formula  symmetry  functional  remark  result
brownmillerite tetracalcium aluminoferrite  -  HSE06  without scattering by spins  lattice thermal conductivity along a at 300 K by the Boltzmann equation in HSE06 2.05 W/(m K); lattice thermal conductivity along b at 300 K by the Boltzmann equation in HSE06 2.42 W/(m K); lattice thermal conductivity along c at 300 K by the Boltzmann equation in HSE06 3.07 W/(m K); mean lattice thermal conductivity with one isotope of each element at 300 K by the Boltzmann equation in HSE06 2.52 W/(m K); lattice thermal conductivity in its best direction at 300 K by the Boltzmann equation in HSE06 3.07 W/(m K)
monoclinic Ca₂ScSbO₆  No. 14  r2SCAN  -  static dielectric constant 17.8